First-principles data

r2SCAN meta-GGA run on F on O's site in amorphous In-Ga-Zn oxide (In:Ga:Zn = 1:4:1), charge -1, as a fluoride ion, with two electrons trapped near it, with F bonded to Ga at 1.90 Å, Ga at 2.11 Å (remark: a learned potential made the glass; the ion has left its site, so it's more like an interstitial near a neutral vacancy) finished: highest harmonic wavenumber of the defect's atoms, with the host held = 425 cm-1, Bader charge of that F = -0.80 e